First-principles data

InGaZnO$_{4}$ with an amorphous structure, In atom (bonded to 6 O at 2.08 to 2.38 Å), no defects, quench #2 | r²SCAN (remark: such values missed their lab check, which had only other elements; a learned potential made the glass) | ¹¹⁵In nuclear quadrupole coupling constant (C_Q) 187 MHz | asymmetry η$_{Q}$ of the quadrupole coupling tensor 0.74
In$_{2}$O$_{3}$ with an amorphous structure, In atom (bonded to 5 O and 1 H; to 5 O without the defect; 2.00 Å from the defect) at interstitial H (charge -1; as H on metal; nearest metals In at 1.7 Å, In at 2.0 Å, In at 3.0 Å, In at 3.1 Å and In at 3.1 Å) | LAK on r2SCAN geometries (remark: such values missed their lab check, which had only other elements; a learned potential made the glass; usually not the lowest form at this charge; includes a lasting rearrangement of the glass) | ¹¹⁵In nuclear quadrupole coupling constant (C_Q) 192 MHz
a-InGaZnO (In:Ga:Zn = 4:1:1), In atom (neighbours O at 2.05, 2.05, 2.23 and 2.32 Å; H at 1.86 Å; nearest metal In at 3.14 Å; 1.86 Å from the defect) at an O vacancy holding two H (charge +2; as one H on metal and a hydroxyl; the missing O was bonded to 4 In; nearest metals In at 2.1 Å, In at 2.2 Å, In at 2.3 Å, In at 2.7 Å and In at 3.6 Å) | HSE06 on r2SCAN geometries (remark: such values missed their lab check, which had only other elements; a learned potential made the glass; includes a lasting rearrangement of the glass) | ¹¹⁵In nuclear quadrupole coupling constant (C_Q) -296 MHz | asymmetry η$_{Q}$ of the quadrupole coupling tensor 0.42
amorphous indium-gallium oxide (3:1 In:Ga), In atom (bonded to 6 O; 3.13 Å from the defect) at interstitial H (charge -1; as H on metal; nearest metals In at 1.9 Å, In at 2.0 Å, Ga at 3.0 Å, In at 3.1 Å and In at 3.4 Å) | HSE06 on r2SCAN geometries (remark: such values missed their lab check, which had only other elements; a learned potential made the glass; usually not the lowest form at this charge; includes a lasting rearrangement of the glass) | ¹¹⁵In nuclear quadrupole coupling constant (C_Q) -130 MHz